First-principles data

| crystal | symmetry | functional | calculated min. direct gap [eV] |
|---|---|---|---|
| cubic LiMgZrAu | F-43m | HSE | 0.602 |
| rhombohedral CdAlAsSe | R3m | PBEsol+D3(BJ) | 1.167 |